Calculated properties

Within PBE0-D3(BJ), gaseous [Hf(OH)4]2 is found to have a shortest Hf-O distance (centre to ligand) of 1.927 Å, a longest Hf-O distance (centre to ligand) of 2.170 Å, an intrinsic atomic orbital charge on the central Hf of 1.65 e, a Bader charge on the central Hf of 2.75 e and a distance between the two central atoms of 3.564 Å. HfO2 in P21/c (baddeleyite structure, axes a < b < c, β = 100°, in compression along [010], other stresses relaxed) was studied in r²SCAN (remark: past the first instability in r2SCAN), where its shortest Hf-O distance (among the unstrained crystal's neighbours, at the highest stress) equals 2 Å, its longest Hf-O distance (among the unstrained crystal's neighbours, at the highest stress) equals 2.40 Å, its shortest O-O distance (among the unstrained crystal's neighbours, at the highest stress) equals 2.43 Å and its longest O-O distance (among the unstrained crystal's neighbours, at the highest stress) equals 2.64 Å.